Simulation summary

compound; space group; case; method; remark; result
TaVO4; Cmmm; on the lattice of TaNbO4; PBEsol; -; "D(E) averaged from about 0.2 eV below to about 0.2 eV above E_F 0.504 states/eV per atom; electron spin polarization in an energy window around E_F 82.50 %; largest local spin magnetic moment μ_spin 1.602 μB"
Ti2WAl5; Pmm2; -; PBE; -; D(E) averaged from about 0.2 eV below to about 0.2 eV above E_F 0.575 states/eV per atom
N2 Nb1 V1; P-3m1; -; r2SCAN; -; "D(E) averaged from about 0.2 eV below to about 0.2 eV above E_F 0.421 states/eV per atom; mean Fermi velocity ⟨v_F⟩ 2.829 10⁵ m/s"
C2 Ti3; R3m; (0001) biaxial strain, ε = +2%; PBE; -; "D(E) averaged from about 0.2 eV below to about 0.2 eV above E_F 0.456 states/eV per atom; E(ε) − E(0) 12.25 meV per atom; average of the two in-plane principal stresses (tension taken as positive) 7.998 GPa"
As2 Ba1 Ni2; C2/m; (001) in-plane biaxial strain of +1.6%, no out-of-plane cell relaxation; PBEsol; -; "D(E) averaged from about 0.2 eV below to about 0.2 eV above E_F 0.697 states/eV per atom; E(ε) − E(0) 4.956 meV per atom; average of the two in-plane principal stresses (tension taken as positive) 2.542 GPa"
C2 Ge1 Mn6 Zn1; P4/mmm; +6.75% shear, axes [100] and [001]; PW91; -; "D(E) averaged from about 0.2 eV below to about 0.2 eV above E_F 0.729 states/eV per atom; electron spin polarization in an energy window around E_F -40.35 %; largest local spin magnetic moment μ_spin 2.354 μB"
TiTaMo4; P2/m; -1.5% biaxial strain in the (001) plane; revPBE; -; D(E) averaged from about 0.2 eV below to about 0.2 eV above E_F 0.811 states/eV per atom
Pb3SiO; Pm-3m; on the lattice of Ba3SiO; PBE; doubtful; D(E) averaged from about 0.2 eV below to about 0.2 eV above E_F 0.340 states/eV per atom
Mo3 N4 W1; P-3m1; -; SCAN; -; D(E) averaged from about 0.2 eV below to about 0.2 eV above E_F 0.322 states/eV per atom
D022 VPd3; I4/mmm; -; PBEsol; not the ground state; "D(E) averaged from about 0.2 eV below to about 0.2 eV above E_F 0.836 states/eV per atom; mean Fermi velocity ⟨v_F⟩ 2.912 10⁵ m/s; electron spin polarization in an energy window around E_F 21.51 %; largest local spin magnetic moment μ_spin 0.358 μB; intraband plasma frequency ω_p (isotropic average) 4.098 eV; free-carrier plasma energy in the ab plane 4.291 eV"
C4 Nb3 Ta1; C2/m; pressurized to 1.5 GPa; PW91; -; D(E) averaged from about 0.2 eV below to about 0.2 eV above E_F 0.364 states/eV per atom
LaYTe6; Amm2; +2.4% biaxial strain in the (001) plane, other dimensions held; PBE+D3(BJ); doubtful; "D(E) averaged from about 0.2 eV below to about 0.2 eV above E_F 0.304 states/eV per atom; E(ε) − E(0) 15.30 meV per atom"
Mo1 Ru2 Ti1; P4/mmm; -; PBE; -; "D(E) averaged from about 0.2 eV below to about 0.2 eV above E_F 0.745 states/eV per atom; mean Fermi velocity ⟨v_F⟩ 4.406 10⁵ m/s"
tetragonal WSi2; I4/mmm; (001) biaxial strain, ε = -1%; PBEsol; -; "D(E) averaged from about 0.2 eV below to about 0.2 eV above E_F 0.088 states/eV per atom; E(ε) − E(0) 4.764 meV per atom; average of the two in-plane principal stresses (tension taken as positive) -5.671 GPa"
Al1 Sb1; -; sheet, uniaxial strain of -0.75% in the sheet plane, transverse to the shortest primitive vector; LDA (VWN); -; D(E) averaged from about 0.2 eV below to about 0.2 eV above E_F 0.480 states/eV per atom
Nb2CN; P4/mmm; +2.25% shear strain between [110] and [001]; PBEsol; doubtful: the differences between the cells may be largely numerical noise or rounding; D(E) averaged from about 0.2 eV below to about 0.2 eV above E_F 0.432 states/eV per atom